Calculated properties

formula & symmetry & method & colour CIELAB (L*) & colour CIELAB (a*) & colour CIELAB (b*) & colour CIELAB (C*) \\
\hline
Sc3Rh4In & R-3m, #166 & r2SCAN & 72 & 6 & 9 & 11 \\